Simulation summary

At the hybrid DFT (HSE06) level, MgAl2SeS3 [Cm] (remark: doubtful: it includes the strain energy of another functional's geometry) shows an energy of mixing ΔE_mix (reference states: MgAl₂Se₄ and MgAl₂S₄, both in space group P4̄2m) of 3.939 meV/atom.